hexagonal elemental sodium (P6_3/mmc, hexagonal) by PW91 => D(E) averaged from about 0.2 eV below to about 0.2 eV above EF 0.445 states/eV per atom, mean Fermi speed 11.05 10⁵ m/s, unscreened plasma energy averaged over polarisation directions 6.173 eV, in-plane Drude plasma frequency 6.146 eV, Drude plasma energy ħω_p along the c axis 6.226 eV, direction-averaged ρλ 13.98 10⁻¹⁶ Ω m²; vs lab value: Na (bcc, Im-3m): plasma energy 5.71 eV (optical)
trigonal PbSi2CGe2 (P3m1, trigonal), -0.8% (0001) biaxial strain by LDA => D(E) averaged from about 0.2 eV below to about 0.2 eV above EF 0.270 states/eV per atom
orthorhombic TiW4 (Fmmm, orthorhombic), -0.8% (001) biaxial strain by GGA-PBE => D(E) averaged from about 0.2 eV below to about 0.2 eV above EF 0.674 states/eV per atom, strain energy 3.019 meV/atom, ⟨σ∥⟩ (tension positive) -3.886 GPa
hexagonal Ba2Cu2PSb (P-6m2, hexagonal), +3% (0001) biaxial strain by GGA-PBEsol (remark: doubtful) => D(E) averaged from about 0.2 eV below to about 0.2 eV above EF 0.144 states/eV per atom
MoTaTe4 (P-6m2) by GGA-PBE => D(E) averaged from about 0.2 eV below to about 0.2 eV above EF 0.530 states/eV per atom
titanium(IV) selenide, sheet by r²SCAN+rVV10 => D(E) averaged from about 0.2 eV below to about 0.2 eV above EF 0.254 states/eV per atom
SbNiS3 (C2/m), at 1.5 GPa by rVV10 => D(E) averaged from about 0.2 eV below to about 0.2 eV above EF 0.473 states/eV per atom
Co2Si (P63/mmc) by LDA => D(E) averaged from about 0.2 eV below to about 0.2 eV above EF 0.965 states/eV per atom
hexagonal Mn6GaBi (P-6m2, hexagonal) by GGA-PBEsol => D(E) averaged from about 0.2 eV below to about 0.2 eV above EF 0.952 states/eV per atom, degree of spin polarisation around EF -1.67 %, highest spin magnetic moment among all atomic sites 1.994 μB
orthorhombic Hf2Ti2VN5 (Imm2, orthorhombic) by LDA => D(E) averaged from about 0.2 eV below to about 0.2 eV above EF 0.519 states/eV per atom
orthorhombic MoCoCu2 (Amm2, orthorhombic), +1% [100] uniaxial strain by GGA-PBE => D(E) averaged from about 0.2 eV below to about 0.2 eV above EF 0.856 states/eV per atom, degree of spin polarisation around EF -20.21 %, highest spin magnetic moment among all atomic sites 0.562 μB, strain energy 0.904 meV/atom, σ (uniaxial, tension positive) 2.468 GPa
Pt3Zn3Ge2 (Pm) by GGA-PBEsol => D(E) averaged from about 0.2 eV below to about 0.2 eV above EF 0.321 states/eV per atom
tetragonal HfCo2Si2 (I4/mmm, tetragonal) by WC => D(E) averaged from about 0.2 eV below to about 0.2 eV above EF 0.527 states/eV per atom
SrZn2Sb2 (P-3m1), +3% uniaxial strain along [11-20] by r²SCAN (remark: doubtful) => D(E) averaged from about 0.2 eV below to about 0.2 eV above EF 0.027 states/eV per atom
CrFeCo4Ge2 (R-3m), +2% biaxial strain in the (0001) plane, other dimensions held by GGA-PBEsol (remark: doubtful: the average over energy may be far from the value at the Fermi level itself, and can even change the other way) => D(E) averaged from about 0.2 eV below to about 0.2 eV above EF 0.454 states/eV per atom, degree of spin polarisation around EF 48.64 %
CrMn3Ge4 (R3), -3.6% uniaxial strain along [0001] by GGA-PBE => D(E) averaged from about 0.2 eV below to about 0.2 eV above EF 0.667 states/eV per atom, degree of spin polarisation around EF 12.58 %, highest spin magnetic moment among all atomic sites 1.997 μB, strain energy 7.222 meV/atom, σ (uniaxial, tension positive) -5.026 GPa
hexagonal TiMoSi (P-62m, hexagonal), constrained to the TiCoSi lattice by RPBE => D(E) averaged from about 0.2 eV below to about 0.2 eV above EF 0.960 states/eV per atom
trigonal Hf3S3Te2Se (P31m, trigonal), +1% [11-20] uniaxial strain by rev-vdW-DF2 (remark: doubtful) => D(E) averaged from about 0.2 eV below to about 0.2 eV above EF 0.075 states/eV per atom
orthorhombic TaTi3Si4 (Pmmm, orthorhombic), -1.6% [100] uniaxial strain by GGA-PBEsol => D(E) averaged from about 0.2 eV below to about 0.2 eV above EF 0.569 states/eV per atom, strain energy 1.726 meV/atom, σ (uniaxial, tension positive) -2.646 GPa
orthorhombic ZrTaGe2 (Pmm2, orthorhombic), -0.8% [010] uniaxial strain by GGA-PBE => D(E) averaged from about 0.2 eV below to about 0.2 eV above EF 0.492 states/eV per atom, strain energy 0.597 meV/atom, σ (uniaxial, tension positive) -1.431 GPa
CoSn2 (I4/mcm), +1.5% biaxial strain in the (001) plane by revPBE => D(E) averaged from about 0.2 eV below to about 0.2 eV above EF 0.480 states/eV per atom
B20 manganese silicide, +1% [110] uniaxial strain by AM05 => D(E) averaged from about 0.2 eV below to about 0.2 eV above EF 0.747 states/eV per atom, degree of spin polarisation around EF -34.22 %, highest spin magnetic moment among all atomic sites 0.912 μB; vs lab value: unstrained MnSi (cubic B20, P213): ordered moment 0.4 μB (for Mn, helimagnetic ordered state)
tetragonal zirconium monosulfide (P4/nmm, tetragonal), +1% (100) biaxial strain by r²SCAN => D(E) averaged from about 0.2 eV below to about 0.2 eV above EF 0.630 states/eV per atom, mean Fermi speed 4.948 10⁵ m/s, strain energy 1.427 meV/atom, ⟨σ∥⟩ (tension positive) 1.255 GPa
trigonal Ga2Al2N3P (P3m1, trigonal) by GGA-PBEsol => D(E) averaged from about 0.2 eV below to about 0.2 eV above EF 0.058 states/eV per atom